First-principles data

DFT (r2SCAN) predicts that the (116) face of ordered Hf₀.₅Ti₀.₅Ga₂ (I4̄m2, no. 119) has a surface energy of 1.3 J/m2.
r²SCAN+rVV10 predicts that ordered Ga₁.₅Al₀.₅O₃ (Pna2₁, no. 33) has an energy of formation of -2.4 eV/atom.
r²SCAN+rVV10 gives Mo₂S₄Se₃ (C2, no. 5) a net moment of 0.0 μB/atom.
DFT (r2SCAN) gives B19 IrW a density of 20.99 g/cm³, a cohesive energy of 7.85 eV/atom and a states at Fermi level of 0.59 per eV per atom.
DFT (r2SCAN) predicts that Ga₂Ni₃Te₂ (R3̄m, no. 166) has a density of 7.67 g/cm³, an energy above competing phases of 92 meV/atom, a cohesive energy of 3.71 eV/atom and a states at Fermi level of 0.27 per eV per atom.
DFT (r2SCAN) gives Ga₃Hg₄In₂RbS₆Se₆ (P1, no. 1) a binding energy of a hydrogen-like donor of 15.4 meV, an orbital radius of a hydrogen-like donor of 34.4 Å and a static permittivity that screens a point charge of 13.6.
r²SCAN+rVV10 gives PoS (Cccm, no. 66) a volume of 29 Å³/atom.
DFT (r2SCAN) gives Au₄Bi₆C₉Zr₁₂ (C2/m, no. 12) a density of 9.27 g/cm³, an energy above competing phases of 35 meV/atom, a cohesive energy of 6.02 eV/atom and a states at Fermi level of 0.25 per eV per atom.
DFT (r2SCAN) predicts that the (101) surface of HfGa (Cmcm) has a work function of 4.7 eV.
G0W0 with spin-orbit coupling gives CdSeS (P213) a calculated band gap of 2.0 eV.
r²SCAN+rVV10 gives Li4MgSi2 (R-3m) a bulk modulus of 45 GPa.
r²SCAN+rVV10 gives the (100) face of BiLi₇S₂ (Pnma, no. 62) an ionization energy of 3.7 eV.
hybrid DFT (HSE06) gives AlCs₂F₆In (Fm3̄m, no. 225) a calculated band gap of 5.6 eV.
r²SCAN+rVV10 gives CsGaSb₄Ti₃ (P6/mmm, no. 191) (remark: the magnetic order is undecided) a largest atomic moment of 0.53 μB, a magnetisation of 0.09 T, a size of the spin polarisation at Fermi level of 13 % and a lead of parallel spins over the best other order of 0.0 meV per magnetic atom.
DFT (r2SCAN) gives CuNa₂P (Cmcm, no. 63) an electronic permittivity by r2SCAN of 8.77.
r²SCAN+D4 predicts that the (201) face of CuI₄Y (P4/nbm, no. 125) has a surface energy of 0.1 J/m2.